Simulation summary

crystal	case	functional	remark	intrinsic switching field from the maximum slope of the energy path, forward [MV/cm]	backward intrinsic coercive field (maximum-slope estimate from the switching path) [MV/cm]
wurtzite polymorph of Zn0.67Mg0.33O missing 2.08% of its lattice oxygen with the resulting vacancies uncompensated	cell relaxed to zero stress, single Zn32Mg16O47 SQS, all units switched together via the layered hexagonal phase	DFT-r2SCAN	the same calculation in r2SCAN+rVV10 missed its lab check; real films switch at far lower fields	13.2	13.2
wurtzite Al0.75Sc0.25N with Y on 8.33% of the cation sites	stress-free, one quasi-random Al32Sc12Y4N48 cell, uniform polarization reversal through the layered hexagonal structure	DFT (LDA)	the same calculation in r2SCAN+rVV10 missed its lab check; real films switch at far lower fields	12.5	11.2
Y/F co-substituted polar orthorhombic ZrO2, Y at 3.12% of the cation sublattice and F at 1.56% of the anion sublattice	cell relaxed to zero stress, single Zr31YO63F SQS, all units switched together via the tetragonal structure	DFT-r2SCAN	the same calculation in r2SCAN+rVV10 missed its lab check; real films switch at far lower fields	10.0	9.7
polar orthorhombic (Pca21) Hf0.5Zr0.5O2 with Sc on 3.12% of the cation sites and Ta on 3.12% of the cation sites	zero stress, single Hf15Zr15ScTaO64 SQS, homogeneous polarization switching via Pbcm, O ions crossing the cation planes	DFT (LDA)	the same calculation in r2SCAN+rVV10 missed its lab check; real films switch at far lower fields	16.7	16.5
wurtzite GaN with La on 8.33% of the cation sites	(0001) film at -1% biaxial strain, one quasi-random Ga44La4N48 cell, uniform polarization reversal through the layered hexagonal structure	DFT-PBEsol	the same calculation in r2SCAN+rVV10 missed its lab check; real films switch at far lower fields	43.8	44.7
polar orthorhombic (Pca21) ZrO2 with Sr on 3.12% of the cation sites and compensating vacancies on 1.56% of the O sites	film orientation (001), biaxial strain 0%, one Zr31SrO63 SQS, switching path: uniform, polar ↔ spacer layer swap	DFT-r2SCAN	the same calculation in r2SCAN+rVV10 missed its lab check; real films switch at far lower fields	8.6	6.9
Y/F co-substituted polar orthorhombic ZrO2, Y at 6.25% of the cation sublattice and F at 3.12% of the anion sublattice	zero stress, single Zr30Y2O62F2 SQS, homogeneous polarization switching via Pbcm, O ions crossing the cation planes	r2SCAN+rVV10	this method missed its lab check; real films switch at far lower fields	13.5	13.5
polar orthorhombic (Pca21) ZrO2 with Co on 3.12% of the cation sites and compensating vacancies on 1.56% of the O sites	cell relaxed to zero stress, single Zr31CoO63 SQS, all units switched together via the tetragonal structure	r2SCAN+rVV10	this method missed its lab check; real films switch at far lower fields	8.5	6.9
wurtzite GaN with In on 33.3% of the cation sites	(0001) film at 0% biaxial strain, one quasi-random Ga32In16N48 cell, uniform polarization reversal through the layered hexagonal structure	r2SCAN+rVV10	this method missed its lab check; real films switch at far lower fields	40.9	41.5
polar orthorhombic (Pca21) ZrO2 with Cd on 6.25% of the cation sites and compensating vacancies on 3.12% of the O sites	cell relaxed to zero stress, single Zr30Cd2O62 SQS, all units switched together via the tetragonal structure	DFT-PBEsol	the same calculation in r2SCAN+rVV10 missed its lab check; real films switch at far lower fields	7.9	3.5
polar orthorhombic (Pca21) ZrO2 with Sn on 6.25% of the cation sites	stress-free, one quasi-random Zr30Sn2O64 cell, uniform polarization reversal with oxygen crossing the cation planes, through Pbcm	r2SCAN+rVV10	this method missed its lab check; real films switch at far lower fields	13.3	13.3
polar orthorhombic (Pca21) Hf0.5Zr0.5O2 with Bi on 12.5% of the cation sites and compensating vacancies on 3.12% of the O sites	stress-free, one quasi-random Hf14Zr14Bi4O62 cell, uniform polarization reversal with oxygen crossing the cation planes, through Pbcm	DFT-r2SCAN	the same calculation in r2SCAN+rVV10 missed its lab check; real films switch at far lower fields	17.2	15.3